First-principles data

Within mBEEF, a neutral vacancy on the Al sublattice (VAl) (site 1 of 2) in Ga₂AlP₃ in Pm (24-atom cell, from the pure elements) (remark: doubtful: it includes the strain energy of another functional's geometry) is found to have a defect formation energy of 5.39 eV.
Cs₂ZnSnTe₄ in I4̄2m was studied in r2SCAN+D3(BJ)+SOC, where its E_f equals -0.79 eV per atom.
V substituting for Pd in PdSe2 in Pa-3 (1 in 8) was studied in r2SCAN+SOC, where its mean density of states in a window of roughly ±0.4 eV centred on E_F equals 0.611 states/eV per atom.
A neutral Ti vacancy in TiGeO4 in I41md (48-atom cell, from the pure elements) was studied in r2SCAN-L (remark: doubtful: it includes the strain energy of another functional's geometry), where its defect formation energy equals 15.27 eV.
Within CAM-B3LYP, S on the Po site (SPo) in FrLiZnPo₂ in I4̄m2 (1 in 10) is found to have a calculated largest energy gap near the Fermi level of 3.565 eV and a calculated gap between the highest occupied and lowest unoccupied levels of 3.565 eV.
Within HSE12s, the (101) surface of Ti4NbGe3 in I4/mcm (11.3 Å film) is found to have a work function Φ of 3.81 eV.
Ni₂SnSb in Pmmn was studied in r2SCAN+SOC, where its mean density of states in a window of roughly ±0.4 eV centred on E_F equals 0.472 states/eV per atom.
Within PBEsol, Zr3Ti3GaSb2 in P-62m is found to have a mean density of states in a window of roughly ±0.4 eV centred on E_F of 0.599 states/eV per atom.